Computed values

| formula | system | theory | remark | impurity segregation energy at the most favourable site with respect to a substitutional lattice site in bulk WSi<sub>2</sub> (negative = exothermic) [eV] |
|---|---|---|---|---|
| B occupying Si sites at the coincidence-lattice interface of tetragonal WSi<sub>2</sub>(110) against Ta-terminated TaN(0001) (WC structure) | areal solute density 1/0.71 nm⁻², commensurate 4:9 surface cells, θ = 0.2°, ε(TaN) = 3.1%, 2.3% | RPBE | not checked against measurements; an idealized interface, with no sites tried inside the TaN | -0.91 |
| substitutional P on the W sublattice at the (211) twin boundary in C11b WSi<sub>2</sub> | one impurity atom per 0.85 nm² | DFT-PBEsol | not checked against measurements; the solute relaxes over 1 Å off that site | -2.27 |